DFT results

r2SCAN+U gives rhombohedral IrWO6 (#148) a formation enthalpy of -1.40 eV atom⁻¹.